DFT results

formula  space group  method  computed E<sub>g</sub>^dir [eV]
NaTaO<sub>2</sub>  P6<sub>3</sub>/mmc, No. 194  HSE06  2.38